Computed values

When tetragonal Au$_8$PdMg$_3$ (space group P$\bar{4}$m2, No. 115) is calculated with EAM (force field), the frequency of the lowest Γ-point optical mode (negative values denote imaginary frequencies) is 18.77 cm^-1.
When 1T-titanium(IV) selenide is calculated with PBE+D3(BJ), the DOS within ~0.2 eV of E$_F$ is 0.314 states/eV per atom.